DFT results

Crystal	Symmetry	Functional	Remark	Energy of mixing from HgS and CdS in the P3221 structure [meV/atom]
Cd5HgS6	P1, triclinic	r²SCAN+D3(BJ)	doubtful	25.68